Calculated properties

TASK predicts that V_O defect in the interface region of GeO2 on Ge(001) (a-GeO2 side, 0.9 Å from interface 2, site with 2 Ge nearest neighbors) (remark: one site in one model; one charge is only metastable; the same calculation in HSE06 missed its lab check) has an ε(+2/+1) − E_VBM, Ge of -0.25 eV, an ε(+2/0) − E_VBM, Ge of -1.17 eV, an ε(+1/0) − E_VBM, Ge of -2.08 eV, an ε(0/-1) − E_VBM, Ge of 1.64 eV and an ε(0/-2) − E_VBM, Ge of 1.11 eV.